Calculated properties

Compound; Space group; Method; Result
BaBiBSe4; C2/m; r²SCAN+rVV10; "slope of Eg versus pressure -151 meV/GPa; calculated derivative of the band gap with respect to ln V 3.67 eV; calculated logarithmic volume derivative of the minimum direct bandgap 3.22 eV; K 24.3 GPa"
C₆H₁₀O₅; C2; r²SCAN+rVV10; "slope of Eg versus pressure -42.0 meV/GPa; calculated derivative of the band gap with respect to ln V 0.60 eV; calculated logarithmic volume derivative of the minimum direct bandgap 0.60 eV; K 14.3 GPa"
C₂₄H₁₉NO₅S; P1; r²SCAN+rVV10; "slope of Eg versus pressure -96.9 meV/GPa; calculated derivative of the band gap with respect to ln V 1.23 eV; calculated logarithmic volume derivative of the minimum direct bandgap 0.30 eV; K 12.7 GPa"
VBO₄; I4̄; DFT-r2SCAN; "slope of Eg versus pressure 29.7 meV/GPa; calculated derivative of the band gap with respect to ln V -0.51 eV; calculated logarithmic volume derivative of the minimum direct bandgap -0.51 eV; K 17.1 GPa"
dicalcium cuprate (Ca₂CuO₃); Immm; DFT-r2SCAN; "slope of Eg versus pressure -1.0 meV/GPa; calculated derivative of the band gap with respect to ln V 0.12 eV; calculated logarithmic volume derivative of the minimum direct bandgap -0.10 eV; volume scaling exponent of the magnetic moment 0.19; K 120 GPa"
ZnCu₂GeTeS₃; Cm; DFT-r2SCAN; "slope of Eg versus pressure 46.8 meV/GPa; calculated derivative of the band gap with respect to ln V -3.42 eV; calculated logarithmic volume derivative of the minimum direct bandgap -3.42 eV; K 73.0 GPa"
Ca₂Si₅N₈; Cc; DFT-r2SCAN; "slope of Eg versus pressure 18.8 meV/GPa; calculated derivative of the band gap with respect to ln V -3.27 eV; calculated logarithmic volume derivative of the minimum direct bandgap -3.19 eV; K 174 GPa"
C₁₄H₁₀BrNS; P1̄; r²SCAN+rVV10; "slope of Eg versus pressure -78.8 meV/GPa; calculated derivative of the band gap with respect to ln V 0.96 eV; calculated logarithmic volume derivative of the minimum direct bandgap 1.00 eV; K 12.1 GPa"
CeCaNa₂Se₄; P2/m; r²SCAN+rVV10; "slope of Eg versus pressure 11.9 meV/GPa; calculated derivative of the band gap with respect to ln V -0.45 eV; calculated logarithmic volume derivative of the minimum direct bandgap -0.51 eV; K 38.2 GPa"
ordered CuGa₀.₅Al₀.₅Te₂; I4̄; r²SCAN+rVV10; "slope of Eg versus pressure 37.4 meV/GPa; calculated derivative of the band gap with respect to ln V -2.18 eV; calculated logarithmic volume derivative of the minimum direct bandgap -4.37 eV; K 58.3 GPa"
Sr2LaWO6; P-1; r²SCAN+U; "slope of Eg versus pressure -25.8 meV/GPa; calculated derivative of the band gap with respect to ln V 3.33 eV; calculated logarithmic volume derivative of the minimum direct bandgap 2.38 eV; volume scaling exponent of the magnetic moment 0.23; K 129 GPa"
WLa₃O₇; P2₁/m; r²SCAN+U; "slope of Eg versus pressure -15.5 meV/GPa; calculated derivative of the band gap with respect to ln V 1.89 eV; calculated logarithmic volume derivative of the minimum direct bandgap 0.76 eV; volume scaling exponent of the magnetic moment 0.59; K 122 GPa"
C₁₄H₁₂CoN₄O₂; C2/c; r²SCAN+rVV10; "slope of Eg versus pressure -59.1 meV/GPa; calculated derivative of the band gap with respect to ln V 0.74 eV; calculated logarithmic volume derivative of the minimum direct bandgap 0.72 eV; volume scaling exponent of the magnetic moment 0.06; K 12.4 GPa"
K₃Nb₃O₁₂B₂; P6̄2m; DFT-r2SCAN; "slope of Eg versus pressure 20.5 meV/GPa; calculated derivative of the band gap with respect to ln V -3.21 eV; K 157 GPa"
AuAcSbH; P3m1; DFT-r2SCAN; "slope of Eg versus pressure -20.9 meV/GPa; calculated derivative of the band gap with respect to ln V 1.45 eV; calculated logarithmic volume derivative of the minimum direct bandgap -2.38 eV; K 69.3 GPa"
hexagonal zinc indium sulfide; P6₃mc; r²SCAN+rVV10; "slope of Eg versus pressure 71.5 meV/GPa; calculated derivative of the band gap with respect to ln V -3.53 eV; calculated logarithmic volume derivative of the minimum direct bandgap -3.53 eV; K 49.4 GPa"
ReLi₅N₄; Pmmn; DFT-r2SCAN; "slope of Eg versus pressure 19.6 meV/GPa; calculated derivative of the band gap with respect to ln V -1.49 eV; calculated logarithmic volume derivative of the minimum direct bandgap -1.49 eV; K 76.2 GPa"
AlInZnSe₄; I4̄; r²SCAN+rVV10; "slope of Eg versus pressure 50.7 meV/GPa; calculated derivative of the band gap with respect to ln V -2.12 eV; calculated logarithmic volume derivative of the minimum direct bandgap -2.12 eV; K 41.9 GPa"
TiGa₂O₅; P2₁; DFT-r2SCAN; "slope of Eg versus pressure 13.1 meV/GPa; calculated derivative of the band gap with respect to ln V -2.57 eV; calculated logarithmic volume derivative of the minimum direct bandgap -2.57 eV; K 197 GPa"
Mg₃Mn₅O₁₆B₄; P1; r²SCAN+U; "slope of Eg versus pressure -9.2 meV/GPa; calculated derivative of the band gap with respect to ln V 1.17 eV; calculated logarithmic volume derivative of the minimum direct bandgap 1.17 eV; volume scaling exponent of the magnetic moment 0.16; K 127 GPa"
Mg2Sn3O8; C2/m; DFT-r2SCAN; "slope of Eg versus pressure 38.1 meV/GPa; calculated derivative of the band gap with respect to ln V -4.69 eV; calculated logarithmic volume derivative of the minimum direct bandgap -4.45 eV; K 123 GPa"
CaCu2SnS4; I-42m; DFT-r2SCAN; "slope of Eg versus pressure 59.9 meV/GPa; calculated derivative of the band gap with respect to ln V -3.63 eV; calculated logarithmic volume derivative of the minimum direct bandgap -3.63 eV; K 60.7 GPa"
TiIn₂FeO₆; P1; r²SCAN+U; "slope of Eg versus pressure -1.6 meV/GPa; calculated derivative of the band gap with respect to ln V 0.27 eV; calculated logarithmic volume derivative of the minimum direct bandgap 0.10 eV; volume scaling exponent of the magnetic moment 0.04; K 166 GPa"
C₁₃H₂₀Br₂O₅; P1; r²SCAN+rVV10; "slope of Eg versus pressure 24.5 meV/GPa; calculated derivative of the band gap with respect to ln V -0.27 eV; calculated logarithmic volume derivative of the minimum direct bandgap -0.48 eV; K 11.2 GPa"